Computed values

We ran r2SCAN+rVV10 on the reaction Sb2(g) → Sb2* (adsorption of a growth species) on clean β2(2×4)-reconstructed InAs(001) (slab model with a 2.96 nm² lateral cell) (remark: not checked against measurements) and found that its adsorbate binding energy E_b (negative if bound) is -1.87 eV.

When an additional C atom in a-W2C (in one cell, at the highest saddle of the easiest endless path, with nearby atoms C 1.90, C 1.91, W 2.04, W 2.07, W 2.16, W 2.21, W 2.48 Å away, without zero-point energy) is calculated with r2SCAN (remark: not checked against measurements; exchange with the host's own atoms wasn't searched, and may be easier; for H in metallic glasses such barriers are mostly above the measured ones; a learned potential made the glass), the activation energy for carbon permeation per atom, relative to diamond is 2.25 eV and the diffusion activation energy is 2.60 eV.

We ran HSE06 on r2SCAN+rVV10 geometries on ZB AlN containing 25% magnesium and 25% tin (cation basis) (zero stress, one Al24Mg12Sn12N48 special quasirandom structure (SQS)) (remark: this method missed its lab check) and found that its calculated band gap (counting any defect levels) is 2.15 eV.

When Cu at an interstitial site neighboring an Y substitutional on Hf in monoclinic hafnium(IV) oxide (charge -1, spin 1/2, about C1 symmetry, nucleus: Hf with 7 O at 2.02 to 2.32 Å and 1 Cu at 2.57 Å, 2.57 Å from the atom with the most spin) is calculated with r2SCAN on HSE06 geometries (remark: this charge is never the stable one), the net unpaired spin inside the atomic Voronoi polyhedron is 0.141 electrons.

We ran PBEsol on HSE06 geometries on Co on Hf's site in HfZrO4 in Pc (polar orthorhombic phase, Hf and Zr in alternate (001) planes, charge -3, spin 1, about C1 symmetry, nucleus: O with 2 Zr at 2.09 to 2.14 Å and 1 Hf at 2.16 Å, 2.42 Å from the atom with the most spin) and found that its isotropic hyperfine interaction with the oxygen-17 nucleus is -9.96 MHz, its ¹⁷O dipolar hyperfine coupling T (A∥ = a_iso + 2T) is -1.71 MHz, its ¹⁷O quadrupolar coupling constant C_Q is -0.83 MHz and its net unpaired spin inside the atomic Voronoi polyhedron is 0.018 electrons.

When Mg-doped GaAlAs2 (P-4m2, 6.25% of Ga sites substituted, 6.8×10²⁰ cm⁻³) (ordered-alloy model without spin-orbit coupling, periodic arrangement of neutral dopant atoms, undoped bulk r2SCAN cell dimensions) is calculated with LAK on r2SCAN geometries (remark: not checked against measurements), the doping-induced shift of the lowest level of the split conduction band edge is 0.033 eV, the spectral weight of the lowest level of the split conduction band edge is 49 %, the doping-induced shift of the second-lowest level of the split conduction band edge is 0.088 eV, the Bloch spectral weight of the next-to-lowest level of the split CB edge is 29 %, the change in energy on doping of the third-lowest component of the split conduction band edge is 0.547 eV and the spectral weight of the third-lowest split conduction-band-edge level is 11 %.

We ran DD-PBE0 + transition-state theory with r2SCAN prefactors on interstitial H in a-InGaZnO4 cooled at a rate of 270 K ps⁻¹ (168-atom cell, configuration 3) (remark: a learned potential made the glass; the activation energy is too high, to judge by measurements) and found that its log10 D_0 (cm²/s), q = +1, 100–400 °C is -0.9.

When an O atom (neighbours Ga at 1.84 Å (which has 4 O), Ga at 1.98 Å (3 O), In at 2.22 Å (6 O); 3.14 Å from the defect) at an O vacancy (charge 0; the missing O was bonded to 1 In and 2 Ga; nearest metals In at 1.8 Å, Ga at 1.8 Å, Ga at 3.0 Å, Ga at 3.1 Å and Ga at 3.5 Å) in amorphous ternary oxide containing indium and gallium in a mole ratio of 1 to 5 (1 eV broadening, energies calibrated against the measured ZnO peak) is calculated with LAK with a full core hole on r2SCAN geometries (remark: such values missed their lab check; a learned potential made the glass), the oxygen K-edge photoabsorption onset (defined by σ reaching 0.25 Mb) is 531.60 eV, the center of gravity of the O K-edge absorption from 528 to 548 eV is 538.60 eV, the energy position of peak 1 of 3 in the O K-edge X-ray absorption near-edge structure is 534.7 eV, the energy of the 2nd of 3 peaks in the O K-edge XANES is 538.0 eV and the energy position of peak 3 of 3 in the O K-edge absorption spectrum is 544.8 eV.

When an O atom (bonded to 1 Ga and 2 Zn; 3.52 Å from the defect) at interstitial H (charge -1; as a hydroxyl; nearest metals Ga at 2.4 Å, Zn at 2.7 Å, Ga at 2.8 Å, Ga at 3.0 Å and Ga at 3.0 Å) in amorphous Ga-Zn oxide (Ga:Zn = 2:1) is calculated with HSE06 on r2SCAN geometries (remark: such values missed their lab check; a learned potential made the glass; metals trap two of the electrons), the nuclear quadrupole coupling constant C_Q of ¹⁷O is 4.96 MHz.

We ran r2SCAN on AlSb in F-43m (in shear on (111) along [-1-12], other stresses relaxed) and found that its small-strain shear modulus is 26.9 GPa.

When one impact of a neutral 25 eV H atom on initially clean buckled-dimer Si(100)-p(2×2) with 13.5 F atoms added per nm² (normal incidence, impact parameters 0.72 Å to F (1.0 Å above the surface) and 1.81 Å to Si (0.2 Å below), slab at 0 K, depth measured from the topmost host atom, positive inward) is calculated with r2SCAN molecular dynamics (remark: one trajectory, not a mean), the distance between the projectile and the closest atom at time 0.1 fs is 2.85 Å, the distance between the projectile and the closest atom at time 1 fs is 2.25 Å, the distance between the projectile and the closest atom at time 2 fs is 1.66 Å, the distance between the projectile and the closest atom at time 2.9 fs is 1.14 Å, the distance between the projectile and the closest atom at time 3.8 fs is 0.78 Å and the distance between the projectile and the closest atom at time 4.8 fs is 0.94 Å.

We ran ωB97M-V/C-PCM//B3LYP-D4 on the Si(OH)3-C2H5 cluster (modelling a low-k film, as deposited or after a plasma) undergoing Si-C bond cleavage by HF2⁻ in water (3 additional explicit water molecules, 1 M etchant, associative mechanism) (remark: this method missed its lab check) and found that its overall free-energy barrier ΔG‡ (25 °C, largest climb from the reactants or any earlier minimum) is 165.5 kJ/mol and its log10 of the Eyring rate constant per bond (s⁻¹) at 25 °C and 1 M etchant is -16.2.

We ran PBEsol on the band of the rock of CH3 bonded to N (mixed with the antisymmetric N-C stretch of CH3 bonded to N; the 3rd highest in wavenumber of 3 such; one mode per cell) at the reacting site after the step SiMe3(NMe2) → SiMe3* + NMe2* on bare β-Si3N4(0001) (1.5 nm² cell) (remark: not checked against measurements; the product may have lower forms) and found that its surface-normal component of the infrared intensity per cell is 0.6 km/mol.

When an Y-site vacancy neighboring a N substitutional on O in bixbyite yttrium sesquioxide (charge 0, spin 1, on the Y site with 6 O at a mean 2.28 Å, about C1 symmetry, nucleus: O with 4 Y at 2.29 to 2.31 Å, 3.71 Å from the atom with the most spin) is calculated with HSE06, the isotropic hyperfine interaction with the oxygen-17 nucleus is -0.65 MHz, the ¹⁷O dipolar hyperfine coupling T (A∥ = a_iso + 2T) is -0.54 MHz, the net unpaired spin inside the atomic Voronoi polyhedron is 0.004 electrons and the local p-channel spin population (PAW-sphere projection) is 0.003 electrons.

We ran r2SCAN on a Zn atom (bonded to 4 O at 1.97 to 2.08 Å) in amorphous In-Zn oxide (In:Zn = 5:1) (defect-free, quenched sample 4) (remark: such values missed their lab check; a learned potential made the glass) and found that its C_Q(⁶⁷Zn) is -18.3 MHz and its electric field gradient asymmetry parameter is 0.65.

We ran r2SCAN+rVV10//rev-vdW-DF2 on the reaction Mo((CH3)3CN)2(N(CH3)2)2* → Mo(CH3C(CH2)(CH3)N)((CH3)3CN)(N(CH3)2)2* + H* on Mo(321) precovered with 5.4 Si per nm² (1.67 nm² cell) (remark: the same calculation in rev-vdW-DF2 missed its lab check on clean surfaces' barriers; the clean surface was searched harder than the layer) and found that its ΔΔE_TS (covered − clean, each vs. gas phase) is 2.18 eV.

We ran r2SCAN on a Zn atom (bonded to 5 O at 1.95 to 2.26 Å) in amorphous ternary oxide containing gallium and zinc in a mole ratio of 1 to 2 (defect-free, melt-quenched sample 4) (remark: such values missed their lab check; a learned potential made the glass) and found that its C_Q(⁶⁷Zn) is 21.8 MHz and its electric field gradient asymmetry parameter is 0.13.

When a neutral Te atom on Si's site in clean Si(001)-(2×1) surface with Ge as the topmost atomic layer (slab model with a 2.36 nm² lateral cell) is calculated with r2SCAN+rVV10 (remark: this method missed its lab check; may include the trapping of the dopant's carrier), the segregation energy to the 2nd atomic layer from the 9th (negative = energetically favored) is -1.79 eV, the energy of the atom in the third layer between the dimer rows relative to the ninth layer is -0.80 eV, the E(layer 4, between dimer rows) − E(layer 9) is -0.67 eV and the E_seg, 9th → 6th layer (negative if favorable) is -0.25 eV.

When a Mo substitutional on Ti in rutile titanium(IV) oxide (charge 0, spin 1, about C2h symmetry, nucleus: Ti with 6 O at 1.93 to 2.00 Å, 3.59 Å from the atom with the most spin, mean of 2 alike) is calculated with PBEsol on HSE06 geometries (remark: not checked against measurements), the ⁴⁷Ti QCC is -15.5 MHz.

When Ca on Ga's site next to Cl on O's site in beta-Ga2O3 in C2/m (charge +1, spin 1/2, on the O site with 3 Ga at a mean 1.91 Å and the Ga site with 6 O at a mean 2.00 Å, about C1 symmetry, nucleus: Cl with 2 Ga at 2.24 to 2.41 Å and 1 Ca at 2.55 Å, part of the defect, 3.39 Å from the atom with the most spin) is calculated with r2SCAN on HSE06 geometries, the quadrupolar coupling constant C_Q of chlorine-35 is -19.9 MHz and the net unpaired spin inside the atomic Voronoi polyhedron is 0.000 electrons.

When the reaction Ir(EtCp)(chd)* → Ir(EtCp)* + chd* on Ir(100) (chd: 1,3-cyclohexadiene) is calculated with RPBE//rev-vdW-DF2 (remark: this method puts whole depositions too far uphill; an adsorbed state has a lower form, perhaps behind a barrier), the reaction energy relative to isolated adsorbed species, without coadsorbate interactions is -3.45 eV.

We ran r2SCAN on an O vacancy with 2 neighboring O replaced by 2 N, near the a-HfO2/a-In3GaZn2O8 interface (0.5 Å from interface 1 on the amorphous In3GaZn2O8 side) (remark: one site in one model; one charge is only metastable; involves a charge at which two N have bonded as N2 or its anion; the defect moves or rebonds away from this site; a nearby site is lower; a lower state of another sort isn't counted; the same calculation in HSE06 missed its lab check) and found that its (+5/+4) charge transition level above the VBM of amorphous In3GaZn2O8 is 3.14 eV.

We ran rev-vdW-DF2//r2SCAN+rVV10 on the reaction O-H* + TaCl5 → O-TaCl4* + HCl (first ligand exchange) on hydroxylated h-La2O3(0001) with 10.0 OH/nm² (slab model with a 1.20 nm² lateral cell) (remark: r2SCAN+rVV10 missed its lab check on barriers; a higher saddle may lie on the way; the saddle covers only a later part of the step; the saddle may be that of another motion) and found that its E_TS relative to separated reactants is -2.22 eV.

When the reaction AsH3(g) → AsH2* + H* (dissociative adsorption; AsH2 goes to the Ge atom and H to the Sn atom) at the two atoms of one dimer (bare Ge and bare Sn) on otherwise H-terminated Ge(001)-(2×1) (slab model with a 2.56 nm² lateral cell) is calculated with r2SCAN+rVV10, the ZPE correction to the activation barrier, relative to the adsorbed state is -0.10 eV, the ΔZPE of the transition state relative to the separated reactants is -0.04 eV, the ZPE contribution to the adsorption energy of the precursor state before reaction is 0.07 eV and the ZPE correction to the reaction energy, separated reactants → product is 0.02 eV.

We ran RPBE on rescaled r2SCAN geometries on a freestanding 0.45-nm-thick (001)-oriented thin film of Cu3Al in Pmmn, orthorhombic (with b longer than a, 4 atomic layers, Al/Cu-terminated top and bottom, cleaved 0.77 Å above the next Cu layer, 300 K, current flowing along [010]) (remark: not checked against measurements) and found that its ballistic conductance normalised to width is 7.87 G₀/nm, its Sharvin conductance per unit area is 1.33 ×10¹⁵ S/m², its ballistic conductance per area normalized to the bulk value is 1.40 and its conductivity relative to bulk at the same constant relaxation time is 1.49.

When a Si substitutional on Ga neighboring a N substitutional on P in 3C-gallium monophosphide (charge 0, spin 1/2, about Cs symmetry, nucleus: Ga with 1 N at 2.12 Å and 3 P at 2.39 to 2.41 Å, 3.29 Å from the atom with the most spin) is calculated with HSE06 (remark: probably depends on the cell's size; rough, as it's sensitive to the k-mesh; the isotropic part lacks core polarization), the gallium-69 contact hyperfine constant is 219 MHz and the dipolar hyperfine coupling T(⁶⁹Ga) (A∥ = A_iso + 2T) is 8.34 MHz.

When the etch step (*Ge)2(*GeH)Ge• + PF5(g) → (*Ge)2(*GeH)GeF + PF4(g) (the dangling bond taking F from PF5) on Ge(100)-(2×1), with one H on each dimer atom (1.28 nm² cell) is calculated with r2SCAN+rVV10 (remark: not checked against measurements; other bonds change too), the ΔE_rxn with reactants and products at infinite separation is 0.73 eV, the reaction energy before product desorption (relative to isolated reactants) is -0.02 eV and the E_des of the gaseous product is 0.75 eV.

We ran ωB97M-V/SMD//B3LYP-D4 with no outer waters and a literature proton hydration energy on the aqueous half-reaction [VO2F2]⁻ + H2O + e⁻ ⇌ [VOF2(OH)2]²⁻ (remark: this method missed its lab check; the method's mean absolute error on like measurements is 0.49 V) and found that its standard redox potential (vs. SHE) is 0.02 V.

When a V_N–H complex near the pseudomorphic Al0.25Ga0.75N/GaN(0001) interface (1.6 Å into the Al0.25Ga0.75N from interface 2, the N face, (000-1), of GaN against Al0.25Ga0.75N) is calculated with HSE06 (remark: one site in one model; a metastable level; this method missed its lab check), the +1/0 CTL relative to the GaN VBM is 2.03 eV.

We ran HSE06 on r2SCAN geometries on an O atom (bonded to 3 Ga; 2.86 Å from the defect) at an O vacancy (charge +2; the missing O was bonded to 3 Ga; nearest metals Ga at 1.9 Å, Ga at 2.1 Å, Ga at 2.4 Å, Ga at 3.3 Å and Ga at 3.3 Å) in amorphous In-Ga-Zn-O (In:Ga:Zn = 1:3:2) (remark: such values missed their lab check; a learned potential made the glass; includes a lasting rearrangement of the glass) and found that its nuclear quadrupole coupling constant C_Q of ¹⁷O is 5.35 MHz.

We ran HSE06 on interstitial oxygen near the interface between amorphous HfO2 and the underlying amorphous In2O3 (1.0 Å into the amorphous In2O3 from interface 1, bonded to 1 Hf + 2 In at charge +2, bonded to 2 Hf + 2 In at charge -2, Fermi level at the VBM of amorphous In2O3, against O2 molecules) (remark: one site in one model; not converged with the cell's size; not checked against measurements) and found that its formation energy, charge state +1 is 0.10 eV.

We ran PBEsol on HSE06 geometries on a Ni substitutional on Zr in monoclinic zirconium(IV) oxide in P21/c, monoclinic (charge +2, spin 1, about C1 symmetry, nucleus: O with 3 Zr at 2.03 to 2.21 Å, 2.79 Å from the atom with the most spin) (remark: a lower, rearranged state exists; the sign means little, as η is near 1) and found that its ¹⁷O quadrupolar coupling constant C_Q is -1.45 MHz.